Calculated properties

[PBE] Cs2InBiBr4Cl2 [I4/mmm]: formation energy = -1.36 eV per atom
[PET-OMAD-S (machine-learned potential)] In3Al2N5 [Cm]: formation energy = -0.56 eV per atom
[PET-OMat-S (machine-learned potential)] GeSb2Se4 [R3m], isolated sheet, 1 ML (remark: doubtful: it includes the strain energy of another functional's geometry): formation energy = -0.23 eV per atom
[LDA] Pb2TeSe [Pmc2_1] (remark: doubtful: it includes the strain energy of another functional's geometry): formation energy = -0.40 eV per atom
[PW91] AlBN2 [P3m1] (remark: doubtful: it includes the strain energy of another functional's geometry): formation energy = -1.17 eV per atom
[optB86b-vdW] Zn2Sn2As3P [C2] (remark: doubtful: it includes the strain energy of another functional's geometry): formation energy = -0.16 eV per atom
[PBE+D3(BJ)] ScNbSe2Te2 [Pmn2_1]: formation energy = -0.85 eV per atom
[PBEsol] β-tridymite silicon dioxide [P6_3/mmc]: formation energy = -2.75 eV per atom [experiment: SiO2 (amorphous, vitreous): formation enthalpy = -903.49 kJ/mol (298 K)]
[PET-OMat-S (machine-learned potential)] tin(IV) selenide (SnSe2) [Fd-3m]: formation energy = -0.35 eV per atom [experiment: SnSe2 (P-3m1): formation enthalpy = -124.7 kJ/mol (298 K)]
[SevenNet-l3i5 (machine-learned potential)] CdPt3 [Pm-3m]: formation energy = -0.20 eV per atom
[PBEsol] Sc2InN3 [Immm]: formation energy = -1.32 eV per atom
[PBEsol] K10Au2AsP3 [P3m1]: formation energy = -0.39 eV per atom
[PBE] PdPtSiGe [Pmc2_1] (remark: doubtful: it includes the strain energy of another functional's geometry): formation energy = -0.51 eV per atom
[r2SCAN] KLiBi2O6 [R32]: formation energy = -1.22 eV per atom
[revPBE] HfZrGe2O8 [I-4m2] (remark: doubtful: it includes the strain energy of another functional's geometry): formation energy = -2.34 eV per atom
[PBE] cubic Sc3In (remark: doubtful: it includes the strain energy of another functional's geometry): formation energy = -0.27 eV per atom